Simulation summary

We ran PET-MAD-S 1.6 (machine-learned potential) on NbW5 (Cmmm) (at p = 3 GPa) and found that its average volume per atom is 16.0 A^3/atom.

We ran PBE+D3(BJ) on In6Te2Se3S (Cm) ((010) in-plane biaxial strain of -3%) and found that its average volume per atom is 29.7 A^3/atom.